Computed values

Crystal  Space group  measured  Functional  Remark  Result
HfTiAg10  I4/mmm  -  DFT (PBEsol)  -  longitudinal speed of sound in a polycrystal 3.959 km/s; transverse speed of sound in a polycrystal 1.813 km/s; elastic Debye temperature 236.9 K
Sr<sub>3</sub>Zn<sub>3</sub>Si<sub>2</sub>Ge  #155  -  DFT (PBEsol)  -  longitudinal speed of sound in a polycrystal 4.790 km/s; transverse speed of sound in a polycrystal 2.901 km/s; elastic Debye temperature 333.3 K
MgZnSc<sub>4</sub>Se<sub>8</sub>  #216  -  DFT (PBEsol)  -  longitudinal speed of sound in a polycrystal 4.583 km/s; transverse speed of sound in a polycrystal 2.217 km/s; elastic Debye temperature 257.9 K
PdNiIn<sub>2</sub>  #225  -  MACE-MPA-0 (machine-learned potential)  -  longitudinal speed of sound in a polycrystal 3.957 km/s; transverse speed of sound in a polycrystal 1.674 km/s; elastic Debye temperature 219.9 K
InAl<sub>2</sub>GaP<sub>3</sub>Sb  #6  -  DFT (r2SCAN)  -  longitudinal speed of sound in a polycrystal 5.654 km/s; transverse speed of sound in a polycrystal 3.212 km/s; elastic Debye temperature 369.8 K
NbFeIrAl  #216  -  PET-OMat-S (machine-learned potential)  -  longitudinal speed of sound in a polycrystal 5.054 km/s; transverse speed of sound in a polycrystal 1.906 km/s; elastic Debye temperature 264.2 K
BaMnIn<sub>3</sub>  #221  -  PET-OMat-S (machine-learned potential)  -  longitudinal speed of sound in a polycrystal 3.621 km/s; transverse speed of sound in a polycrystal 2.127 km/s; elastic Debye temperature 233.1 K
Sr3CaO4  Pm-3m  -  DFT (LDA)  -  longitudinal speed of sound in a polycrystal 6.383 km/s; transverse speed of sound in a polycrystal 3.723 km/s; elastic Debye temperature 491.8 K; hole mass (harmonic mean over directions) 0.820 m_e
Rb<sub>2</sub>KAg<sub>3</sub>C<sub>6</sub>  #12  -  DFT (PBEsol)  -  longitudinal speed of sound in a polycrystal 3.908 km/s; transverse speed of sound in a polycrystal 2.114 km/s; elastic Debye temperature 240.1 K
CuAgZnBr<sub>4</sub>  #16  -  GFN1-xTB (tight binding)  doubtful: it relaxed to a cell whose proportions differ from the given one's by over 8%  longitudinal speed of sound in a polycrystal 2.469 km/s; transverse speed of sound in a polycrystal 1.167 km/s; elastic Debye temperature 126.4 K
Ga<sub>2</sub>Al<sub>10</sub>As<sub>7</sub>PSb<sub>4</sub>  #8  -  PET-MAD-S 1.6 (machine-learned potential)  -  longitudinal speed of sound in a polycrystal 5.180 km/s; transverse speed of sound in a polycrystal 2.937 km/s; elastic Debye temperature 333.3 K
MgPd<sub>2</sub>Cu  #225  -  MACE-MPA-0 (machine-learned potential)  -  longitudinal speed of sound in a polycrystal 4.358 km/s; transverse speed of sound in a polycrystal 2.000 km/s; elastic Debye temperature 273.7 K
TaTiFe  #74  -  DFT (PBEsol)  -  longitudinal speed of sound in a polycrystal 5.303 km/s; transverse speed of sound in a polycrystal 2.716 km/s; elastic Debye temperature 372.6 K
Y4Ga2Sn3Ge  Cm  -  DFT (PBEsol)  -  longitudinal speed of sound in a polycrystal 4.257 km/s; transverse speed of sound in a polycrystal 2.284 km/s; elastic Debye temperature 264.1 K
FePt<sub>2</sub>Mn  #65  -  DFT (PBEsol)  -  longitudinal speed of sound in a polycrystal 4.518 km/s; transverse speed of sound in a polycrystal 2.449 km/s; elastic Debye temperature 341.0 K
Ba<sub>2</sub>AuCu  #225  -  PET-OMAD-S (machine-learned potential)  -  longitudinal speed of sound in a polycrystal 2.545 km/s; transverse speed of sound in a polycrystal 1.285 km/s; elastic Debye temperature 139.2 K
LaFe<sub>2</sub>Si  #166  -  DFT (PBEsol)  -  longitudinal speed of sound in a polycrystal 5.174 km/s; transverse speed of sound in a polycrystal 2.677 km/s; elastic Debye temperature 342.0 K
Zn<sub>2</sub>CdIn<sub>3</sub>P<sub>3</sub>Se<sub>3</sub>  #8  -  DFT (PBEsol)  -  longitudinal speed of sound in a polycrystal 4.411 km/s; transverse speed of sound in a polycrystal 2.314 km/s; elastic Debye temperature 263.9 K
Ta  #229  longitudinal speed of sound = 4159 m/s, or 4.159 km/s (293 K), transverse speed of sound = 2040 m/s (polycrystal), Debye temperature = 245 K (bcc, 298 K)  PET-MAD-S 1.6 (machine-learned potential)  -  longitudinal speed of sound in a polycrystal 3.331 km/s; transverse speed of sound in a polycrystal 1.469 km/s; elastic Debye temperature 187.9 K
V<sub>2</sub>TaNbO<sub>8</sub>  #71  -  DFT (PBEsol)  -  longitudinal speed of sound in a polycrystal 7.438 km/s; transverse speed of sound in a polycrystal 3.891 km/s; elastic Debye temperature 586.1 K
Co2Cu5  Immm  -  DFT (PBEsol)  -  longitudinal speed of sound in a polycrystal 5.433 km/s; transverse speed of sound in a polycrystal 2.722 km/s; elastic Debye temperature 408.0 K
BaSrAgBi  F-43m  -  DFT (PBEsol)  -  longitudinal speed of sound in a polycrystal 2.954 km/s; transverse speed of sound in a polycrystal 1.690 km/s; elastic Debye temperature 173.9 K
RbKCl2  Fm-3m  K0.5Rb0.5Cl (alloy, rock salt, Fm-3m): longitudinal speed of sound = 3.393 km/s (300 K, Hill average from single-crystal constants, resonance), transverse speed of sound = 1.851 km/s (300 K, Hill average from single-crystal constants, resonance), Debye temperature = 191 K (300 K, from elastic constants, Hill average from single-crystal constants, resonance)  PET-OMAD-S+D3(BJ) (machine-learned potential)  -  longitudinal speed of sound in a polycrystal 3.741 km/s; transverse speed of sound in a polycrystal 2.137 km/s; elastic Debye temperature 238.4 K
Al<sub>5</sub>As<sub>3</sub>PSb  #8  -  DFT (r2SCAN)  -  longitudinal speed of sound in a polycrystal 6.037 km/s; transverse speed of sound in a polycrystal 3.466 km/s; elastic Debye temperature 399.9 K
Sc2Rh4ZnAgB  I4mm  -  DFT (PBEsol)  -  longitudinal speed of sound in a polycrystal 5.316 km/s; transverse speed of sound in a polycrystal 2.537 km/s; elastic Debye temperature 350.6 K
Au<sub>4</sub>Cu<sub>2</sub>Li<sub>2</sub>Zn  #12  -  DFT (PBEsol)  -  longitudinal speed of sound in a polycrystal 3.518 km/s; transverse speed of sound in a polycrystal 1.599 km/s; elastic Debye temperature 220.2 K
Al3PAs2  Cmc21  -  DFT (PBEsol)  -  longitudinal speed of sound in a polycrystal 6.299 km/s; transverse speed of sound in a polycrystal 3.482 km/s; elastic Debye temperature 411.6 K
CaMg<sub>2</sub>Hg<sub>3</sub>O<sub>6</sub>  #12  -  hybrid DFT (HSE06)  -  longitudinal speed of sound in a polycrystal 4.133 km/s; transverse speed of sound in a polycrystal 1.922 km/s; elastic Debye temperature 263.4 K
La<sub>2</sub>FeGe<sub>4</sub>  #38  -  DFT (PBEsol)  -  longitudinal speed of sound in a polycrystal 4.503 km/s; transverse speed of sound in a polycrystal 2.615 km/s; elastic Debye temperature 312.0 K
Pt<sub>4</sub>ZnAu<sub>3</sub>  #42  -  DFT (PBEsol)  -  longitudinal speed of sound in a polycrystal 3.790 km/s; transverse speed of sound in a polycrystal 1.521 km/s; elastic Debye temperature 205.4 K
Ba<sub>3</sub>CaO<sub>4</sub>  #221  -  SevenNet-0 (machine-learned potential)  -  longitudinal speed of sound in a polycrystal 4.688 km/s; transverse speed of sound in a polycrystal 2.547 km/s; elastic Debye temperature 309.6 K
Fe<sub>10</sub>Si  #12  -  DFT (PBEsol)  -  longitudinal speed of sound in a polycrystal 6.603 km/s; transverse speed of sound in a polycrystal 3.549 km/s; elastic Debye temperature 534.1 K